First-principles data

With r²SCAN + T-matrix, we obtain for C-site Br in 4H-carborundum (4H host, defect with net charge +3 on the hexagonal carbon lattice site) (remark: not checked against measurements; the defect's scattering is probably a little low; a weak resonance can come from the cell's size) a frequency of resonant phonon scattering of 5.0 THz.